First-principles data

F₂O₃ScTa in Pba2, #32 by HSE06 → computed band gap E_g 4.26 eV
Au₂NaNb₃ in P4/mmm, #123 by r2SCAN → formation energy -0.10 eV atom⁻¹
Pb2B2O5 in C2/c by r2SCAN → net spin moment 0.00 Bohr magnetons per atom
BLiO₆Si₂ in P2₁, #4 by r2SCAN, an upper bound → energy gain from the polar distortion 0.0 meV per atom, ferroelectric switching barrier 2.9 meV per atom
CsFO₂Zr in P4/mmm, #123 by r2SCAN → formation energy -3.17 eV atom⁻¹
BrGeI in P3m1, #156 by r2SCAN+rVV10 → effective mass of electrons 0.39 m_e
B₂BrK₃O₁₀Si₃ in C2, #5 by r2SCAN → formation energy -2.69 eV atom⁻¹
BaO₈PbW₂ in I4̄, #82 by HSE06 with spin-orbit coupling → HSE06 band-gap energy (SOC included) 4.57 eV, HSE06 spin splitting at the valence band maximum 54 meV, HSE06 spin splitting at the conduction band minimum 148 meV, ΔE_valley (VBM, HSE06) 54 meV, HSE06+SOC band gap indirectness (E_dir − E_g) 0.32 eV
CILu in C2/m, #12 by r2SCAN+rVV10 → plasma energy (minimum over polarisation directions) 0.74 eV, flat-surface solar absorptance 61 %, LSPR quality factor −ε′/ε″ (λ = 633 nm) 0.00, reflectance R at λ = 633 nm 34 %, variation of reflectance R with polarisation at 633 nm 63 points, visible light transmittance of a film 10 nm thick 87 %
vacancy-ordered double perovskite Cl₆Cs₂Te by r2SCAN → high-frequency dielectric constant ε_∞ (r2SCAN) 3.30
B₆O₁₀Sr in P3₁, #144 by r2SCAN+rVV10 → computed minimum vertical gap between the valence and conduction bands 5.35 eV
Bi₂STe₂ in C2/m, #12, temperature: 300 by Boltzmann equation in PET-OMAD (on a structure that the potential relaxed and DFT didn't) → phonon mean free path at 50% cumulative lattice thermal conductivity at 300 K (BTE, machine-learning potential) 16.0 nm
LiThTeF3 in P-6m2 by r2SCAN → formation energy -3.09 eV atom⁻¹
BaO₃Se in Pm3̄m, #221 by r2SCAN+rVV10 → net spin moment 0.00 Bohr magnetons per atom
MgNaP in P4/nmm, #129 by r2SCAN+rVV10 → average volume per atom 21.1 A^3/atom
Br₁₃Cs₂P₃Zn₁₀ in Cm, #8, temperature: 300 by Boltzmann equation in PET-MAD, on a structure that the potential relaxed and DFT didn't → mean lattice thermal conductivity κ_L at 300 K (BTE, machine learning potential) 0.28 W/mK, maximum directional lattice thermal conductivity κ_lat at T = 300 K (BTE with MLIP force constants) 0.30 W/mK, smallest principal value of the MLIP-based BTE lattice thermal conductivity tensor at 300 K 0.26 W/mK, ratio of maximum to minimum directional lattice thermal conductivity at 300 K from the Boltzmann transport equation with a machine learning interatomic potential 1.16, MLIP-BTE average κ_lat at 300 K with no isotope scattering 0.29 W/mK, average fractional linewidth Γ/ω at T = 300 K from the phonon BTE with an ML potential 5.6 %